{"compound": "In(C2H5)Cl2 + Zn(C2H5)2 → In(C2H5)2Cl + Zn(C2H5)Cl (gas-phase ligand exchange)", "method": "ωB97M-V//ωB97X-D3(BJ)", "remark": "not checked against measurements", "H(products) − H(reactants) at 298 K [kJ/mol]": -35.7, "ΔG_rxn (100 °C, 1 bar) [kJ/mol]": -34.9, "ΔG_rxn (200 °C, 1 bar) [kJ/mol]": -34.8, "ΔG_rxn (300 °C, 1 bar) [kJ/mol]": -34.7, "ΔG_rxn (400 °C, 1 bar) [kJ/mol]": -34.7}
{"compound": "m-hafnium dioxide", "system": "Zr(Hf)-F(O) complex, global-minimum configuration found for each charge state", "method": "hybrid DFT (HSE06)", "remark": "the supercell may bias an open shell's anisotropy; not checked against measurements", "biaxial strain coefficient of the formation energy, (001) plane, tensile strain positive, charge state q = 0 [meV/%]": -33, "strain derivative of the defect formation energy under uniaxial tension along [100], charge state 0 [meV/%]": -31}
{"compound": "aqueous oxidation of the Si-Sb bond of SiH2(OH)-SbH2 (a cluster model of antimony-doped silicon) by peracetic acid with HF", "system": "one-step oxidation by 1 molar preassociated etchant with 3 added explicit waters", "method": "B3LYP-D4/C-PCM", "remark": "this method missed its lab check", "Gibbs free energy increase at 25 °C between the two points that define the ωB97M-V barrier [kJ/mol]": 66.6}
{"compound": "Nb2N (niobium subnitride)", "space_group": "P-31m", "system": "vacancy-mediated migration of vanadium, Nb-site substitutional–vacancy pair, vacancy also on the Nb site", "method": "PBEsol on r2SCAN geometries", "remark": "the same calculation in r2SCAN missed its lab check", "activation energy of diffusion at a fixed vacancy concentration [eV]": 2.90}
{"compound": "first transition state in the aqueous cleavage of the Si-H bond of SiH(NH2)2-H (a cluster model of hydrogen-rich nitride or polysilazane) by HF2⁻", "system": "3 further explicit waters, etchant at 1 mol/L, associative path; at this point: Si-F forms", "method": "ωB97M-V/SMD//B3LYP-D4", "Wiberg bond index (WBI) for the Si-H bond to the departing group": 0.90, "IAO-derived charge of the silicon center [e]": 1.25, "net atomic charge of the leaving H from IAO population analysis [e]": -0.17, "Wiberg bond index (WBI) for the incipient Si–F bond": 0.09}
{"compound": "Ir(111), with a quarter layer of O in fcc hollows (2×2)", "system": "band of the antisymmetric C-H stretch of CH2 bonded to C and Ir (one mode per cell) at the reacting site after the step Pt(MeCp)Me3 → C9H15Pt* + H* (Pt(MeCp)Me3 dissociates at a C-H bond of the ring's methyl), 1.0 nm² cell", "method": "rev-vdW-DF2", "remark": "the product may have lower forms", "average interatomic distance in the bonds that stretch [angstrom]": 1.100}
{"compound": "bare TiN (100) substrate", "system": "Cl atom (in Cl3Si; bonded to Si; one of 2 alike) of the adsorbed product of the step Si2Cl6 → SiCl3* + SiCl3* (SiCl3 = trichlorosilyl), surface coverage 0.86 nm⁻²", "method": "r2SCAN on r2SCAN+rVV10 geometries", "remark": "the product may have lower forms", "Bader atomic charge q(Cl) in the electronic ground state [e]": -0.75}
{"compound": "oxygen interstitial (O_i) in low-density amorphous InGaZnO4, density 4.75 g/cc", "system": "mean value over the sites", "method": "HSE06 + transition-state theory with r2SCAN prefactors", "remark": "a learned potential made the glass; not checked against measurements; a lower hop is often missed", "log10 of the excess oxide-ion jump frequency per second via the lowest-barrier path, q = -2, at 100 °C": 3.0, "log10 of the excess oxide-ion jump frequency per second via the lowest-barrier path, q = -2, at 250 °C": 5.9, "log10 of the excess oxide-ion jump frequency per second via the lowest-barrier path, q = -2, at 400 °C": 7.5}
{"compound": "transition state for the gas-phase ligand-exchange reaction Ta(CH3)3Cl2 + Zn(C2H5)2 → Ta(C2H5)(CH3)2Cl2 + Zn(C2H5)(CH3)", "system": "reaction step 2 of 2 on the singlet potential energy surface", "method": "ωB97X-D3(BJ)", "imaginary frequency ν‡ (absolute value) [cm-1]": 42, "r(Ta–Zn) for the extra bond linking the two reactants [angstrom]": 2.82, "MBO of the extra Ta–Zn bond between the two reactants": 0.14, "r(Cl–Zn) for the extra bond linking the two reactants [angstrom]": 2.36, "MBO of the extra Cl–Zn bond between the two reactants": 0.49, "Hirshfeld fragment charge (first reactant) [e]": -0.10}
{"compound": "β-Si3N4(0001) with 6.0 NH2 and 6.0 NH per nm²", "system": "gain peak (mostly the bend of NH bonded to two Si; the lower in wavenumber of 2 such) in the infrared difference spectrum (after less before, reacting groups only, field normal to the surface, 20 cm-1 line width) of the step N-H* + SiCl4 → N-SiCl3* + HCl, 1.5 nm² cell", "method": "r2SCAN+rVV10", "remark": "not checked against measurements; the product may have lower forms", "increase in I_IR per cell, reported as one line of the same peak amplitude [km/mol]": 9.9}
{"compound": "amorphous Ga2O3", "system": "O atom (bonded to 3 Ga; 2.56 Å from the defect) (the higher in coupling of 2 such) at an O vacancy holding one H (charge +1; as H on metal; the missing O was bonded to 3 Ga; nearest metals Ga at 1.7 Å, Ga at 2.1 Å, Ga at 2.3 Å, Ga at 3.3 Å and Ga at 3.3 Å)", "method": "DFT (r2SCAN)", "remark": "such values missed their lab check; a learned potential made the glass", "¹⁷O NMR quadrupolar coupling parameter C_Q [MHz]": 5.57, "asymmetry parameter of the nuclear quadrupole interaction": 0.35}
{"compound": "tetragonal ZrO2 (P42/nmc) whose O sites are 1.56% vacant, uncompensated", "system": "constrained to polar-phase (111) (ε_biaxial = +2%), own most stable orientation, Zr32O63 per cell", "method": "DFT (LDA)", "remark": "the same calculation in r2SCAN+rVV10 missed its lab check", "energy relative to the polar orthorhombic Pca2_1 film [meV per formula unit]": 8.9}